Crystal  Space group  Functional  Remark  Result
LiLaPd2Ge2  #164  r2SCAN  -  cell volume per atom 18.7 Å³ per atom
C18H38Cl4CrO4Zn2  #2  r2SCAN+rVV10  -  shear modulus μ 7.0 GPa; Young's modulus E 17.8 GPa; Poisson's ratio σ 0.26; density 1.73 g cm⁻³; B 12.1 GPa; universal elastic anisotropy (AU) 0.84
Pr2USe5  #62  r2SCAN+rVV10  -  Pugh's ratio B/G 1.94; longitudinal sound velocity 3.96 km s⁻¹; transverse sound velocity 2.19 km s⁻¹; average sound velocity 2.44 km s⁻¹; characteristic Debye temperature Θ 245 K; κ_min 0.53 W m-1 K-1
La2Rh4Sn3  #64  r2SCAN  -  partial DOS of La 5d states at EF per eV and La atom 0.52; partial DOS of La 4f states at EF per eV and La atom 0.080; partial DOS of Rh 4d states at EF per eV and Rh atom 0.49; partial DOS of Sn 5s states at EF per eV and Sn atom 0.043; partial DOS of Sn 5p states at EF per eV and Sn atom 0.43
SrSbO2F  #11  r2SCAN  -  electron DOS effective mass 2.9 m₀; conduction-band effective DOS at 300 K 1.2e+20 cm⁻³; energy distance from the lowest conduction band to the next 0.20 eV; effective mass of holes 1.1 m₀; density of states effective mass of holes 1.5 m₀; hole effective density of states (Nv) at 300 K 4.6e+19 cm⁻³
Ba(NH3)2Br2  R-3m  r2SCAN+rVV10 shifted to the HSE06 gap  -  no(589 nm) 1.80; RI at 589 nm (along c) 1.76
Sc4Rh5In  #123  r2SCAN  metallic, and in good metals electrons carry most of the heat  Pugh's ratio B/G 2.26; longitudinal sound velocity 5.50 km s⁻¹; transverse sound velocity 2.90 km s⁻¹; average sound velocity 3.25 km s⁻¹; characteristic Debye temperature Θ 380 K; κ_min 0.97 W m-1 K-1
Y12In3Al  #123  r2SCAN  -  Y 4d orbital occupancy per atom 2.1; occupied Y 4d band center relative to the Fermi level -1.20 eV; In 5s orbital occupancy per atom 1.2; occupied In 5s band center relative to the Fermi level -5.67 eV; In 5p orbital occupancy per atom 2.6; occupied In 5p band center relative to the Fermi level -1.66 eV
Sc3NiPd  #11  r2SCAN  -  average Bader volume of Sc 12.7 Å3; average Bader volume of Ni 21.8 Å3; average Bader volume of Pd 35.1 Å3
La2CoC4  #72  r2SCAN  -  local magnetic moment on Co 0.83 μ_B
KTl2PuF6  #12  r2SCAN  -  electron DOS effective mass 0.39 m₀; conduction-band effective DOS at 300 K 6.2e+18 cm⁻³; energy separation to the next conduction band of the same spin 0.71 eV; opposite-spin CB edge relative to the overall CB minimum 0.07 eV; density of states effective mass of holes 13 m₀; hole effective density of states (Nv) at 300 K 1.2e+21 cm⁻³
TaNiRhIr  Pmmm  r2SCAN  -  elastic modulus c11 437 GPa; elastic modulus c12 210 GPa; elastic modulus c13 237 GPa; elastic modulus c22 419 GPa; elastic modulus c23 188 GPa; elastic modulus c33 438 GPa
CoRuSb6  #12  r2SCAN  -  magnitude of e²qQ/h at the Ru site 36.9 MHz; position of the highest-frequency peak in the ruthenium NQR spectrum 11.0 MHz
Tl3Bi2MnSe6  #12  r2SCAN+rVV10  -  worst-axis resistivity scaling figure of merit ρ0 × λ 58.0 ×10⁻¹⁶ Ω m²; degree of transport spin polarisation 78 %
BaLa2Ir  #160  r2SCAN  -  shear modulus μ 8.8 GPa; Young's modulus E 23.2 GPa; Poisson's ratio σ 0.32; density 6.18 g cm⁻³; B 20.0 GPa; universal elastic anisotropy (AU) 1.2
SmMoO4  #15  r2SCAN+U  -  electron DOS effective mass 1.2 m₀; conduction-band effective DOS at 300 K 3.4e+19 cm⁻³; energy separation to the next conduction band of the same spin 0.81 eV; effective mass of holes 13 m₀; density of states effective mass of holes 13 m₀; hole effective density of states (Nv) at 300 K 1.1e+21 cm⁻³
La5PtAg4  #123  r2SCAN  -  C_abs/V of a small sphere in water (400–700 nm) 26 μm²/μm³; C_abs/V of a small sphere in water (700–1350 nm) 8.4 μm²/μm³
Fe8Sn2B3  #59  r2SCAN  -  shear modulus μ 78.9 GPa; Young's modulus E 202 GPa; Poisson's ratio σ 0.28; density 7.89 g cm⁻³; B 150 GPa; universal elastic anisotropy (AU) 0.21
Ca3Ir4Sn4  I-43m  r2SCAN  -  partial DOS of Ca 3d states at EF per eV and Ca atom 0.43; partial DOS of Ir 5d states at EF per eV and Ir atom 0.70; partial DOS of Sn 5s states at EF per eV and Sn atom 0.069; partial DOS of Sn 5p states at EF per eV and Sn atom 0.50
Ti2Ni3Sn2  R3m  r2SCAN  -  reflection dip wavelength λ_dip 600 nm; dip reflectance 44 %
BiScS2  #166  r2SCAN  -  ε2 at 0.5 eV excluding the intraband (Drude) term 0.00; ε2 at 0.75 eV excluding the intraband (Drude) term 0.00; ε2 at 1 eV excluding the intraband (Drude) term 0.37; ε2 at 1.25 eV excluding the intraband (Drude) term 1.3; ε2 at 1.5 eV excluding the intraband (Drude) term 2.5; ε2 at 2 eV excluding the intraband (Drude) term 6.7
Rb2MnV2O7  #136  r2SCAN+U  -  Pugh's ratio B/G 2.32; longitudinal sound velocity 4.19 km s⁻¹; transverse sound velocity 2.20 km s⁻¹; average sound velocity 2.46 km s⁻¹; characteristic Debye temperature Θ 278 K; κ_min 0.69 W m-1 K-1
MgUF5  C2/c  r2SCAN+U  -  formation energy relative to the convex hull 108 meV per atom; density 5.38 g cm⁻³
Y7C3OI6  #51  r2SCAN+rVV10  -  Y 4d orbital occupancy per atom 1.7; occupied Y 4d band center relative to the Fermi level -3.31 eV; C 2p orbital occupancy per atom 3.4; occupied C 2p band center relative to the Fermi level -2.12 eV; O 2p orbital occupancy per atom 4.8; occupied O 2p band center relative to the Fermi level -5.97 eV
PbCo2(HPO4)(PO4)(OH)·H2O  #11  r2SCAN+U  -  total magnetic moment per atom 0.16 μB/atom
RhPt2Au  R-3m  r2SCAN  -  average Bader volume of Rh 13.9 Å3; average Bader volume of Pt 16.1 Å3; average Bader volume of Au 16.1 Å3
Tl2BaMnCl6  #14  r2SCAN+U+rVV10  -  E_f -1.79 eV per atom
Ba3Po2Se  #164  r2SCAN+rVV10  -  cell volume per atom 42.2 Å³ per atom
BaMg4Sn8  #139  r2SCAN  -  E_f -0.12 eV per atom
Rh2Pt8Ag  #12  r2SCAN  -  worst-axis resistivity scaling figure of merit ρ0 × λ 10.8 ×10⁻¹⁶ Ω m²; degree of transport spin polarisation 24 %
BiHfSe  #156  r2SCAN+rVV10  -  elastic modulus c11 89.2 GPa; elastic modulus c12 27.3 GPa; elastic modulus c13 10.6 GPa; elastic modulus c33 46.6 GPa; elastic modulus c44 12.4 GPa; elastic modulus c14 -5.1 GPa
Sc2MgMnC  #123  r2SCAN  -  Vzz(Sc) -8.35 ×10²¹ V/m²; electric field gradient asymmetry η at the scandium nucleus 0.20; magnitude of e²qQ/h at the Sc site 44.4 MHz; position of the highest-frequency peak in the scandium NQR spectrum 9.48 MHz; Vzz(Mg) -0.32 ×10²¹ V/m²; electric field gradient asymmetry η at the magnesium nucleus 0.00